Calculated properties

Within PET-MAD-S 1.6 (machine-learned potential), Ta2F in Fmmm is found to have an energy of formation of -1.05 eV per atom.
NaBrF in I4/mmm was studied in DFT (PBEsol), where its energy of formation equals -1.77 eV per atom.
ZrTiN2 in P-6m2 was studied in revPBE (remark: doubtful: it includes the strain energy of another functional's geometry), where its energy of formation equals -1.68 eV per atom.
Sr₂SnTiO₆ in Pmm2 was studied in DFT (PBEsol) (remark: doubtful: it includes the strain energy of another functional's geometry), where its energy of formation equals -2.85 eV per atom.
Within PBE+D3(BJ), WVS₄ in P6̄m2 is found to have an energy of formation of -0.98 eV per atom.
AuCo₂BiO₄ in C2/m was studied in DFT (PBEsol), where its energy of formation equals -0.86 eV per atom.
Within revPBE, B₄AsSb₃ in P4̄m2 (remark: doubtful: it includes the strain energy of another functional's geometry) is found to have an energy of formation of 0.30 eV per atom.
Within DFT (PBE), HfNbN2 in P-6m2 is found to have an energy of formation of -1.40 eV per atom.
Within DFT (PBE), SmTiCo₁₁ in Imm2 is found to have an energy of formation of -0.11 eV per atom.
YSc4N5 in I4/m was studied in DFT (PBEsol), where its energy of formation equals -1.98 eV per atom.
An ultrathin sheet of PbZrSe₂Te was studied in DFT (LDA) (remark: doubtful: it includes the strain energy of another functional's geometry), where its energy of formation equals -0.71 eV per atom.
Within DFT (PBEsol), YAgOTe in P3m1 is found to have an energy of formation of -1.39 eV per atom.
GeBiSbS₄ in R3m was studied in optB88-vdW, where its energy of formation equals -0.13 eV per atom.
Within DFT (r2SCAN), K₂LiFeF₆ in P3̄m1 (remark: doubtful: it includes the strain energy of another functional's geometry) is found to have an energy of formation of -2.92 eV per atom.
In₂AlP₂Sb in P3m1 was studied in DFT (PBEsol), where its energy of formation equals -0.19 eV per atom.
ZrSiCSn in P3m1 was studied in DFT (PBE), where its energy of formation equals 0.06 eV per atom.